Calculated properties

Calculations on TaAgPtZn (I-4m2) (on the lattice of TaRhPtZn) with DFT (PBEsol) yield a density of states within about 0.2 eV of the Fermi energy of 0.386 states/eV per atom and an average electron speed at the Fermi level of 2.905 10⁵ m/s.
Calculations on OsPt5 (Cmmm, #65) with mBEEF yield a density of states within about 0.2 eV of the Fermi energy of 1.190 states/eV per atom.
Calculations on BaPdZn2Ge (Imm2, #44) (pressure: 2 GPa) with vdW-DF-cx yield a density of states within about 0.2 eV of the Fermi energy of 0.389 states/eV per atom.
Calculations on MgZrZnSn (Pmmm) with HSE06 hybrid DFT yield a density of states within about 0.2 eV of the Fermi energy of 0.266 states/eV per atom and an average electron speed at the Fermi level of 7.817 10⁵ m/s.
Calculations on RuNi2Cu (P-6m2, #187) with HSE06 hybrid DFT yield a density of states within about 0.2 eV of the Fermi energy of 0.625 states/eV per atom and an average electron speed at the Fermi level of 5.259 10⁵ m/s.
Calculations on In2Pb (C2/m, #12) with r2SCAN meta-GGA yield a density of states within about 0.2 eV of the Fermi energy of 0.426 states/eV per atom.
Calculations on NbNiCu2 (P4mm, #99) (keeping the MoNiCu2 lattice) with HISS yield a density of states within about 0.2 eV of the Fermi energy of 0.415 states/eV per atom and an average electron speed at the Fermi level of 5.597 10⁵ m/s.
With DFT (PBEsol), we obtain for AlB2-type tantalum diboride (P6/mmm, #191) (-2% [11-20] uniaxial strain) a density of states within about 0.2 eV of the Fermi energy of 0.336 states/eV per atom, an average electron speed at the Fermi level of 8.790 10⁵ m/s, a strain energy of 6.408 meV per atom and a uniaxial stress (tension positive) of -11.72 GPa.
With LAK, we obtain for WPtRu (P4/nmm, #129) (keeping the WPtCu lattice) a density of states within about 0.2 eV of the Fermi energy of 0.719 states/eV per atom.
Calculations on PbGe3C2 (P3m1, #156) (pressure: 5 GPa) with WC (remark: doubtful) yield a density of states within about 0.2 eV of the Fermi energy of 0.179 states/eV per atom.
Calculations on In4AlNSb4 (R3m, #160) with DFT (PBEsol) yield a density of states within about 0.2 eV of the Fermi energy of 0.177 states/eV per atom.
With MS1, we obtain for MoGeC2 (P3m1, #156) (keeping the MoSiC2 lattice) a density of states within about 0.2 eV of the Fermi energy of 0.382 states/eV per atom.
With HSE06 hybrid DFT, we obtain for Co2HfSi2 (I4/mmm, #139) (-0.75% biaxial strain parallel to (100)) a density of states within about 0.2 eV of the Fermi energy of 0.284 states/eV per atom, a strain energy of 1.773 meV per atom and a ⟨σ∥⟩ (tension positive) of -3.009 GPa.
With TASK, we obtain for Hf2ScN (P63/mmc, #194) (uniaxial [11-20] strain of +2.4%, laterally clamped) a density of states within about 0.2 eV of the Fermi energy of 0.632 states/eV per atom.
Calculations on CaCu5-type SrPt5 (-1.2% biaxial strain parallel to (10-10)) with DFT (PBEsol) yield a density of states within about 0.2 eV of the Fermi energy of 0.580 states/eV per atom, a strain energy of 5.435 meV per atom and a ⟨σ∥⟩ (tension positive) of -4.101 GPa.
Calculations on CaBiN (Pmmn, #59) with r2SCAN meta-GGA (remark: doubtful) yield a density of states within about 0.2 eV of the Fermi energy of 0.086 states/eV per atom.
Calculations on ScHfN2 (R-3m) with r2SCAN meta-GGA yield a density of states within about 0.2 eV of the Fermi energy of 0.219 states/eV per atom, an average electron speed at the Fermi level of 8.826 10⁵ m/s, a direction-averaged Drude plasma frequency of 6.783 eV, an unscreened plasma energy in the basal plane of 6.769 eV, an unscreened plasma frequency along c of 6.811 eV and a mean ρ0 × λ over crystal directions of 10.44 10⁻¹⁶ Ω m².
With HSE06 hybrid DFT, we obtain for MgZrCo (Cmcm, #63) (pressure: 3 GPa) a density of states within about 0.2 eV of the Fermi energy of 0.456 states/eV per atom.
Calculations on NbMoSi (P-62m, #189) with DFT (PBEsol) yield a density of states within about 0.2 eV of the Fermi energy of 0.390 states/eV per atom, a polycrystalline shear modulus in the Voigt-Reuss-Hill approximation of 121.1 GPa, a Hill-averaged Young's modulus of 309.6 GPa, an elastic constant C11 of 390.6 GPa, an elastic constant C12 of 164.3 GPa and an elastic constant C13 of 161.8 GPa.
With rev-vdW-DF2, we obtain for TiAl2 (Cmmm, #65) (-3% biaxial strain parallel to (100)) a density of states within about 0.2 eV of the Fermi energy of 0.460 states/eV per atom, a strain energy of 21.39 meV per atom and a ⟨σ∥⟩ (tension positive) of -7.547 GPa.
Calculations on Cu2PbTe3 (Imm2, #44) with DFT-LDA yield a density of states within about 0.2 eV of the Fermi energy of 0.569 states/eV per atom.
Calculations on TaW3 (Cmcm, #63) with HISS yield a density of states within about 0.2 eV of the Fermi energy of 0.250 states/eV per atom.
With DFT (PBEsol), we obtain for TiPd2In (Fm-3m, #225) a density of states within about 0.2 eV of the Fermi energy of 0.826 states/eV per atom, an average electron speed at the Fermi level of 3.138 10⁵ m/s, a polycrystalline shear modulus in the Voigt-Reuss-Hill approximation of 30.77 GPa, a Hill-averaged Young's modulus of 86.84 GPa, an elastic constant C11 of 173.4 GPa and an elastic constant C12 of 158.3 GPa.
Calculations on Ti5WAu2 (P-4m2, #115) with r2SCAN+D3(BJ)-ATM yield a density of states within about 0.2 eV of the Fermi energy of 0.725 states/eV per atom.